DFT results

Within LDA, FeSbAs [Pmn21] (+1% biaxial strain parallel to (001)) is found to have an energy relative to the unstrained cell of 3.331 meV/atom and a mean in-plane stress, positive in tension of 3.144 GPa.
Within SevenNet-l3i5 (machine-learned potential), SnGe13 [Cm] (-3% biaxial strain parallel to (010)) is found to have an energy relative to the unstrained cell of 13.14 meV/atom and a mean in-plane stress, positive in tension of -2.876 GPa.
MgZnSn2O6 [R3] (-1% biaxial strain in the (0001) plane) was studied in GGA-PBE, where its energy relative to the unstrained cell equals 2.708 meV/atom and its mean in-plane stress, positive in tension equals -3.458 GPa.
Within MACE-MPA-0 (machine-learned potential), NiCoMo2P2 [P-62m] (-1% biaxial strain parallel to (0001)) is found to have an energy relative to the unstrained cell of 2.514 meV/atom and a mean in-plane stress, positive in tension of -3.414 GPa.
Within GGA-PBEsol, AgCu2Au [P3m1] (-1.2% biaxial strain in the (10-10) plane) (remark: doubtful) is found to have an energy relative to the unstrained cell of 3.071 meV/atom and a mean in-plane stress, positive in tension of -2.269 GPa.
Within LDA, a sheet of CuO (+1.2% uniaxial strain in its plane, at right angles to a shortest lattice vector) (remark: doubtful) is found to have an energy relative to the unstrained cell of 1.420 meV/atom.
NiCoSi4 [P4/nmm] (shear strain of +5.4% between the [001] and [100] directions) was studied in GFN1-xTB (tight binding), where its energy relative to the unstrained cell equals 4.055 meV/atom and its shear stress equals 1.726 GPa.
ordered CdS0.5Se0.5 [R3m] (+3% biaxial strain parallel to (0001)) was studied in PET-OMAD-S (machine-learned potential), where its energy relative to the unstrained cell equals 12.93 meV/atom and its mean in-plane stress, positive in tension equals 2.606 GPa.
Within PET-OMat-S (machine-learned potential), Ag6InSn [P4/mmm] (+3% biaxial strain in the (001) plane) is found to have an energy relative to the unstrained cell of 2.511 meV/atom and a mean in-plane stress, positive in tension of 0.748 GPa.
ordered In0.5Al0.5Sb [R3m] (shear strain of +2.25% between the [1-100] and [0001] directions) was studied in r²SCAN, where its energy relative to the unstrained cell equals 1.203 meV/atom and its shear stress equals 0.526 GPa.
Within PBE+D3(BJ), KF [Fm-3m] (+1% uniaxial strain along [001]) is found to have an energy relative to the unstrained cell of 0.373 meV/atom and a uniaxial stress, positive in tension of 0.616 GPa.
Within SevenNet-l3i5 (machine-learned potential), PdPt3SiGe3 [Pm] (-1.6% biaxial strain in the (010) plane) is found to have an energy relative to the unstrained cell of 2.739 meV/atom and a mean in-plane stress, positive in tension of -1.635 GPa.